Q: What does PBEsol+DMFT give for Mn2Ir2Co2GaSi in P-4m2?
A: The largest screened d-shell local moment in the paramagnetic phase is 3.626 μ_B and the maximum short-time (τ = 0) d-shell moment is 3.776 μ_B.

Q: What does HSE give for a niobium dopant on a titanium site (site 1 of 3) in Ti5RuFe4 in P4/mmm (substitution level 1/20) (remark: doubtful)?
A: The DOS within ~0.4 eV of EF is 0.170 states/eV per atom.

Q: What does r²SCAN give for Y4ON in F222?
A: The DOS within ~0.4 eV of EF is 0.682 states/eV per atom and the ΔE_mix vs. I41/amd Y2O and I41/amd Y2N is -12.15 meV per atom.

Task: estimate the HISS result for a sheet of C2N2H5Cl in Cmc21 (1 layer).
Answer: conduction-band effective mass 2.87 m_e

Q: What does HSE give for the (100) face of MoAl4 in I4/m (6.5-Å-thick slab)?
A: The electron work function is 4.70 eV.

Task: estimate the r²SCAN result for a neutral interstitial copper atom in BaSrTe2 in R-3m (28-atom host supercell, chemical potentials taken from the elemental phases) (remark: doubtful).
Answer: formation energy E_f 1.77 eV

Task: estimate the HSE result for WMo11 in Immm.
Answer: DOS within ~0.4 eV of EF 0.445 states/eV per atom

Q: What does r²SCAN give for the (111) surface of Fe3Sn in Pm-3m (8.6 Å film)?
A: The magnetic moment is 2.02 μ_B/atom.

Q: What does HISS give for the (11-20) surface of TlCdInBr6 in P312 (7.0 Å film)?
A: The computed energy band gap is 4.49 eV.

Task: estimate the r²SCAN result for a neutral platinum antisite on the palladium site in VCoPtPd in I-4m2 (32-atom host supercell, chemical potentials taken from the elemental phases) (remark: doubtful).
Answer: formation energy E_f -0.46 eV

Task: estimate the HSE result for the (110) surface of ZrW4Mo5 in P4/mmm (6.7 Å film) (remark: doubtful).
Answer: DOS within ~0.2 eV of EF 0.756 states/eV per atom

Q: What does PBEsol+SOC give for the (10-10) face of rubidium nickel tribromide in P63/mmc (6.3-Å-thick slab) (remark: not the ground state; doubtful: it includes the strain energy of another functional's geometry)?
A: The surface energy per unit area is 0.10 J/m2.

Task: estimate the GGA-PBEsol result for an arsenic dopant on a tin site in Pb3SnO6 in R-3 (substitution level 1/4).
Answer: computed largest gap near EF 0.607 eV and computed electronic gap between occupied and empty levels 0.000 eV

Q: What does HSE12s give for NbRh8 in I4/mmm?
A: The computed energy band gap is 0.00 eV.

Task: estimate the HSE result for a zinc dopant on an aluminum site (site 6 of 7) in GaAl7P3As5 in Pm (substitution level 1/14) (remark: doubtful: it includes the strain energy of another functional's geometry).
Answer: ΔE_sub 1.69 eV

Task: estimate the r2SCAN+rVV10 result for the (11-20) face of Fe2Co3Ni2 in R3m (4.9-Å-thick slab) (remark: doubtful: it includes the strain energy of another functional's geometry).
Answer: surface energy per unit area 2.75 J/m2

Q: What does GGA-PBEsol give for the (10-11) face of Ce2SeF4 in R-3m (10.5-Å-thick slab)?
A: The magnetic moment is 0.29 μ_B/atom.

Task: estimate the SG4 result for a neutral lanthanum-site vacancy (next to 4 Cl and 2 In) in La4InCl5 in P-1 (30-atom host supercell, chemical potentials taken from the elemental phases) (remark: doubtful: it includes the strain energy of another functional's geometry).
Answer: formation energy E_f 1.26 eV

Task: estimate the r²SCAN result for the (0001) face of TaAlSi in P3212 (11.2-Å-thick slab).
Answer: DOS within ~0.2 eV of EF 0.459 states/eV per atom

Task: estimate the TM result for a neutral magnesium-site vacancy (site 2 of 7) in Mg14NiSn in Amm2 (32-atom host supercell, chemical potentials taken from the elemental phases) (remark: doubtful: it includes the strain energy of another functional's geometry).
Answer: formation energy E_f 1.00 eV

Q: What does GLLB-SC give for CdGePAs in Cc?
A: The direction-averaged hole mass mh (harmonic mean) is 0.102 m_e.

Task: estimate the r²SCAN result for a neutral fluorine-site vacancy (next to 1 Li, 1 Na and 2 Y) in NaLiY2F8 in Cmcm (24-atom host supercell, chemical potentials taken from the elemental phases).
Answer: formation energy E_f 6.92 eV

Task: estimate the r2SCAN+rVV10 result for Pb2Sb2O4ICl in Amm2.
Answer: conduction-band effective mass 0.35 m_e

Task: estimate the rev-vdW-DF2 result for a 2D sheet of vanadium oxydifluoride in Imm2 (number of layers: 2).
Answer: VBM depth below vacuum 6.74 eV

Task: estimate the HSE result for a neutral hafnium-site vacancy (site 1 of 2) in Hf3ZrNb2N6 in P-6m2 (48-atom host supercell, chemical potentials taken from the elemental phases) (remark: doubtful: it includes the strain energy of another functional's geometry).
Answer: formation energy E_f 2.40 eV

Q: What does PET-OMat-S (machine-learned potential) give for MgGaAlS3Se in P1?
A: The volume per atom is 23.6 Å³/atom.

Q: What does SevenNet-0+D3(BJ) (machine-learned potential) give for a 2D sheet of SnHgSe2 in R3m (number of layers: 3)?
A: The cleaving energy is 0.41 J/m2.

Task: estimate the r²SCAN result for the (100) face of LaFeSi2 in Cmcm (4.1-Å-thick slab).
Answer: mean nearest-neighbour distance 2.291 Å, distance between the top and bottom atomic planes of the slab 2.326 Å and shortest interatomic contact 2.246 Å

Task: estimate the r2SCAN+rVV10 result for an arsenic dopant on a selenium site in Cu2InAlS2Se2 in C2 (substitution level 1/10).
Answer: total spin moment ms of the cell 0.926 μ_B and highest spin moment of any atom 0.142 μ_B

Q: What does LDA give for a neutral aluminum antisite on the titanium site in TiAl7 in Fm-3m (cell size N_atoms = 32)?
A: The DOS within ~0.4 eV of EF is 0.541 states/eV per atom.

Q: What does GGA-PBEsol give for InAl2C in P63/mmc?
A: The frequency of the lowest Γ-point optical mode (negative values denote imaginary frequencies) is 41.58 cm⁻¹.

Task: estimate the MACE-MPA-0 (machine-learned potential) result for MgScGa in P-62m.
Answer: formation energy from the elements -0.42 eV atom⁻¹